Simulation summary

GGA-PBEsol gives tetragonal Ti₅CN₄ in I4/mmm (remark: without LO-TO splitting) a highest zone-center phonon frequency of 642 cm⁻¹.
r²SCAN gives a V_Si⁰ center in rhombohedral PtNi₃GeSi₃ in R3 (32-atom host supercell) a mean outward shift of the defect site's first shell of neighbours of -0.021 Å and a largest shift of a host atom of 0.470 Å.
HSE06 predicts that the (11-20) surface of PdNiCuIn2 in P3m1 (4.3 Å film) has a work function of 4.29 eV.
optB88-vdW predicts that an As_P center in tetragonal Ta₄CoP in P4/mcc (1-in-4 replacement) has a density of states within about 0.4 eV of the Fermi level of 0.715 states/eV per atom.
AM05 gives MgHf2C in P63/mmc a density of states within about 0.4 eV of the Fermi level of 0.647 states/eV per atom.
HSE06@PBE predicts that tetragonal Al₂BP₂As(100) in I4̄m2 (slab thickness = 3.6 Å) has a computed smallest direct gap of 2.549 eV.
GGA-PBEsol gives triclinic ordered In₀.₅Al₀.₅Se(100) in P1̄ (slab thickness = 14.8 Å) a surface energy of 0.49 J/m².
HSE06 gives monoclinic FeCr₂Se₄(010) in C2/m (slab thickness = 9.0 Å) an electron affinity of 4.91 eV.